{"compound": "monoclinic Ca3Ir2Si4", "space_group": "No. 12", "system": "neutral point defect Ir_i, 27-atom supercell", "method": "TASK", "mean density of states in a window of roughly ±0.4 eV centred on EF [states/eV per atom]": 0.315}
{"compound": "orthorhombic Cu5PdZn6", "space_group": "No. 65", "method": "r2SCAN+D3(BJ)", "mean density of states in a window of roughly ±0.4 eV centred on EF [states/eV per atom]": 0.270}
{"compound": "Cu2O3", "space_group": "Cmmm", "method": "r²SCAN", "mean density of states in a window of roughly ±0.4 eV centred on EF [states/eV per atom]": 0.345, "near-EF spin polarization [%]": -17.20, "largest single-site spin moment (m_max) [μB]": 0.709}
{"compound": "Ti5NbCN5", "space_group": "P3m1", "method": "GAM", "mean density of states in a window of roughly ±0.4 eV centred on EF [states/eV per atom]": 0.403}